Simulation summary

In2Al3As3P2 [Imm2], at 8 GPa by PBEsol (remark: without LO-TO splitting) => highest Γ-point phonon frequency 452 1/cm
ordered Hg0.5Zn0.5Se [P3m1, #156] by Stillinger-Weber (force field) (remark: without LO-TO splitting) => highest Γ-point phonon frequency 321 1/cm
Ag2TeBr6 [R-3, #148] by r2SCAN+D3(BJ) (remark: without LO-TO splitting) => highest Γ-point phonon frequency 180 1/cm
InMoO4F [C2/m, #12], external pressure of 1.5 GPa by PBEsol (remark: without LO-TO splitting) => highest Γ-point phonon frequency 984 1/cm
HgZn4Se3Te2 [Imm2, #44] by Stillinger-Weber (force field) (remark: without LO-TO splitting) => highest Γ-point phonon frequency 321 1/cm
ScCu4Au [F-43m, #216] by r2SCAN (remark: without LO-TO splitting) => highest Γ-point phonon frequency 324 1/cm
RbTlCuAuI4 [C2, #5], +1% uniaxial strain parallel to [100] by PBEsol (remark: without LO-TO splitting) => highest Γ-point phonon frequency 251 1/cm
Pd5Pb [R32] by PET-OMat-S (machine-learned potential) (remark: without LO-TO splitting) => highest Γ-point phonon frequency 179 1/cm
MnFePtAl [F-43m] by MACE-MPA-0 (machine-learned potential) (remark: without LO-TO splitting) => highest Γ-point phonon frequency 303 1/cm
In4P2AsSb [P3m1, #156] by r2SCAN (remark: without LO-TO splitting) => highest Γ-point phonon frequency 320 1/cm
Nb2IrPt5 [I4/mmm, #139], -3% strain along the [100] axis, no transverse cell relaxation by PET-OMat-S (machine-learned potential) (remark: without LO-TO splitting) => highest Γ-point phonon frequency 194 1/cm
NbS2IBr [P-1, #2], at the lattice parameters of NbSe2IBr by rVV10 (remark: without LO-TO splitting) => highest Γ-point phonon frequency 543 1/cm
sodium tellurate(VI) [I-42m, #121] by SevenNet-0+D3(BJ) (machine-learned potential) (remark: without LO-TO splitting) => highest Γ-point phonon frequency 769 1/cm
Mg2YNbO6 [R3, #146] by PBEsol (remark: without LO-TO splitting) => highest Γ-point phonon frequency 729 1/cm
Mo2IrRh [P4/mmm, #123], biaxial ε∥ = +2.4%, (001) plane by MACE-MPA-0 (machine-learned potential) (remark: without LO-TO splitting) => highest Γ-point phonon frequency 129 1/cm
ordered ReS0.5Te1.5 [P-3m1, #164] by rVV10 (remark: without LO-TO splitting) => highest Γ-point phonon frequency 336 1/cm
Hf2AlC [R-3m, #166] by PBEsol (remark: without LO-TO splitting) => highest Γ-point phonon frequency 613 1/cm
Li3Al [Fm-3m, #225] by MACE-MPA-0 (machine-learned potential) (remark: without LO-TO splitting) => highest Γ-point phonon frequency 395 1/cm
In4BAs4Sb [R3m, #160] by PBEsol (remark: without LO-TO splitting) => highest Γ-point phonon frequency 602 1/cm
Ge2SnS2Te [P3m1, #156] by PET-OMAD-S (machine-learned potential) (remark: without LO-TO splitting) => highest Γ-point phonon frequency 235 1/cm
NiCo3 [Pm-3m, #221], at the lattice parameters of MoCo3 by r2SCAN (remark: without LO-TO splitting) => highest Γ-point phonon frequency 233 1/cm
Mo2P3 [P-6m2, #187] by r2SCAN (remark: without LO-TO splitting) => highest Γ-point phonon frequency 558 1/cm
Sr4ZnIn [P4/mmm, #123], -1.2% uniaxial strain parallel to [001] by SevenNet-0 (machine-learned potential) (remark: without LO-TO splitting) => highest Γ-point phonon frequency 95 1/cm
palmierite-type strontium orthovanadate, biaxial ε∥ = -2.4%, (0001) plane by r2SCAN (remark: without LO-TO splitting) => highest Γ-point phonon frequency 906 1/cm
TlBr2I [P6_3/mmc, #194] by r2SCAN (remark: without LO-TO splitting) => highest Γ-point phonon frequency 201 1/cm
RhCuGa2 [I-4m2, #119] by PBEsol (remark: without LO-TO splitting) => highest Γ-point phonon frequency 217 1/cm
KTl2InBr4 [P2/m], -2.4% biaxial strain in the (100) plane by PBEsol (remark: without LO-TO splitting) => highest Γ-point phonon frequency 124 1/cm
Cd2TiSe2S2 [Fmm2, #42] by r2SCAN (remark: without LO-TO splitting) => highest Γ-point phonon frequency 418 1/cm
ZnBiS2I [C2/m, #12] by PBEsol (remark: without LO-TO splitting) => highest Γ-point phonon frequency 297 1/cm
ordered Sc0.5In0.5N [R-3m, #166], external pressure of 15 GPa by r2SCAN (remark: without LO-TO splitting) => highest Γ-point phonon frequency 650 1/cm
AlMo4 [I4/m, #87] by EAM (force field) (remark: without LO-TO splitting) => highest Γ-point phonon frequency 294 1/cm
Al2SnTe [I-42d, #122] by GAM (remark: without LO-TO splitting) => highest Γ-point phonon frequency 318 1/cm